DFT results

A (100)-oriented surface of ordered PtGe0.5Si0.5 (space group Pmma, orthorhombic) (thickness t = 9.8 Å) was studied in DFT-PBE (remark: doubtful: it includes the strain energy of another functional's geometry), where its specific surface energy equals 0.5 J m-2.
Within DFT-PBEsol, a (11-20)-oriented surface of Y2PtPdBi2 (space group R3m, rhombohedral) (thickness t = 7.0 Å) is found to have a specific surface energy of 1.2 J m-2.